Simulation summary

| formula | symmetry | case | method | remark | result | measured |
|---|---|---|---|---|---|---|
| ZrPt<sub>2</sub>Sn | P4<sub>2</sub>/mmc | - | SevenNet-0 (machine-learned potential) | doubtful: it relaxed to a cell whose proportions differ from the given one's by over 8% | volume 19 Å3/atom | - |
| GaBN2 | P-6m2 | at 2 GPa | r2SCAN+D4 | - | computed band gap 1.4 eV | - |
| Y<sub>2</sub>C<sub>3</sub>N<sub>6</sub> | C2/m | -1.2% biaxial strain in the (001) plane | PBEsol | - | electron effective mass 0.78 m₀ | - |
| Ca<sub>4</sub>PdO<sub>6</sub> | R-3c | - | mBJ | - | electron effective mass 1.82 m₀ | - |
| FePdS<sub>2</sub> | P-6m2 | at 16 GPa | PBEsol | doubtful | density of states N(E) averaged over approximately E<sub>F</sub> ± 0.2 eV 0.837 states/eV per atom; spin polarization around the Fermi energy -19.52 %; largest atomic spin magnetic moment 0.517 μB; E<sub>MCA</sub> (positive: easy axis, negative: easy plane) 0.003 meV per atom; magnetocrystalline anisotropy energy density (positive for an easy axis) 0.031 MJ/m³; orbital moment of the most magnetic element 0.022 μB | - |
| LiLuCl<sub>4</sub> | I4<sub>1</sub>/a | +1.2% biaxial strain in the (100) plane | r2SCAN | - | computed band gap 5.3 eV | - |
| Ni<sub>3</sub>AuSn<sub>2</sub> | P6<sub>3</sub>/mmc | - | MACE-MPA-0 (machine-learned potential) | - | volume 17 Å3/atom | - |
| C<sub>6</sub>H<sub>16</sub>ClIN<sub>2</sub>Zn | C2/c | at 3 GPa | HSE06+D3(BJ) | - | computed direct gap E<sub>g</sub>,dir 6.079 eV | - |
| CuAs<sub>2</sub>O<sub>6</sub> | P-1 | - | HSE06+D3 | - | magnetic moment 0.1 μB/atom | - |
| Ga<sub>3</sub>In<sub>4</sub>As<sub>4</sub>Sb<sub>3</sub> | R3m | +1% biaxial strain in the (0001) plane | HSE06 | - | computed direct gap E<sub>g</sub>,dir 0.344 eV | - |
| NaFeAlH<sub>6</sub> | P312 | - | PET-MAD-S 1.6 (machine-learned potential) | - | volume 9 Å3/atom | - |
| Rb<sub>2</sub>NaNF<sub>6</sub> | Fm-3m | - | r2SCAN | - | computed band gap 3.2 eV | - |
| Hf<sub>3</sub>ZrO<sub>8</sub> | P-4m2 | - | SevenNet-l3i5 (machine-learned potential) | - | volume 11 Å3/atom | - |
| Rh<sub>4</sub>Ni<sub>3</sub>PtGe<sub>4</sub> | P-43m | at 6 GPa | HSE06 | - | computed band gap 0.0 eV | - |
| SrCaMg2Cu4 | P4/mmm | - | OFR2 | - | density of states N(E) averaged over approximately E<sub>F</sub> ± 0.4 eV 0.432 states/eV per atom | - |
| CdZn<sub>3</sub>Se<sub>2</sub>Te<sub>2</sub> | Pmm2 | - | PBEsol | - | electron effective mass 0.07 m₀ | - |
| Ni<sub>5</sub>GaAs | P4/mmm | - | r2SCAN | - | density of states N(E) averaged over approximately E<sub>F</sub> ± 0.2 eV 0.205 states/eV per atom | - |
| Ba<sub>2</sub>Au<sub>3</sub>Al<sub>4</sub>As | P-4m2 | - | HISS | - | density of states N(E) averaged over approximately E<sub>F</sub> ± 0.2 eV 0.418 states/eV per atom | - |
| Cs<sub>5</sub>AuO<sub>2</sub>Se | P4/mmm | on the lattice of Cs5AuO2Te | PBEsol | - | electron effective mass 0.56 m₀ | - |
| cubic LaMn<sub>7</sub>O<sub>12</sub> | - | at 2 GPa | r2SCAN | - | volume 10 Å3/atom | - |
| MgIn2SnO6 | P-3m1 | - | evGW0@r2SCAN | - | computed band gap 1.8 eV | - |
| Sr<sub>2</sub>Ca<sub>3</sub>Ni<sub>2</sub> | C2/m | on the lattice of Sr2Ca3Pt2 | PET-OMat-S (machine-learned potential) | - | bulk modulus K 23 GPa | - |
| CuGa<sub>2</sub>SbS<sub>2</sub> | I-4m2 | - | PBEsol | - | bulk modulus K 69 GPa | - |
| Sr<sub>5</sub>B<sub>3</sub>O<sub>9</sub>F | Cm | - | r2SCAN | - | average distance from the Sr site to its 6 nearest neighbors 2.534 Å | - |
| C10H6Cl2N2S2 | P-1 | at 1 GPa | r2SCAN+D3(BJ) | - | cell length a 5.998 Å; unit cell dimension b 7.099 Å; c-axis lattice parameter 12.30 Å; theoretical density 1.887 g cm⁻³; average nearest-neighbour interatomic distance 1.301 Å; shortest N–X distance (X in the first shell) 1.295 Å | - |
| LaZrP<sub>2</sub> | R-3m | - | SCAN+rVV10 | doubtful: it includes the strain energy of another functional's geometry | E<sub>f</sub> -1.6 eV atom⁻¹ | - |
| BeO | P42/mnm | +1% biaxial strain in the (001) plane, other dimensions held | PBEsol | without LO-TO splitting | top zone-centre optical mode 956 cm^-1 | unstrained BeO (bromellite, P63mc): highest zone-centre phonon 1097 cm⁻¹ (Raman) |
| La<sub>2</sub>NiCuGe<sub>2</sub> | P-6m2 | +2% biaxial strain in the (0001) plane, other dimensions held | BEEF-vdW | - | density of states N(E) averaged over approximately E<sub>F</sub> ± 0.2 eV 0.766 states/eV per atom | - |
| titanium(IV) sulfide | C2/m | - | rev-vdW-DF2 | - | cell length a 5.865 Å; unit cell dimension b 3.385 Å; c-axis lattice parameter 11.73 Å; theoretical density 3.240 g cm⁻³; average nearest-neighbour interatomic distance 2.419 Å; angle β between the conventional lattice vectors a and c 99.73 degrees | TiS2 (P-3m1): density 3.22 g/cm³ (293 K) |
| MgHg2SeTe2 | Immm | - | HSE06 | doubtful: it includes the strain energy of another functional's geometry | E<sub>f</sub> -0.4 eV atom⁻¹ | - |
| Sn2TiS2Se4 | P3m1 | - | rVV10 | - | E<sub>f</sub> -0.6 eV atom⁻¹ | - |
| Hf<sub>2</sub>AlC MAX phase | - | - | r2SCAN | - | theoretical density 9.936 g cm⁻³; average nearest-neighbour interatomic distance 2.446 Å; cell length a 3.264 Å; c-axis lattice parameter 14.34 Å; average distance from the Hf site to its 3 nearest neighbors 2.261 Å | density 9.94 g/cm³ (theoretical density from lattice parameters), a = 3.28, c = 14.36 Å |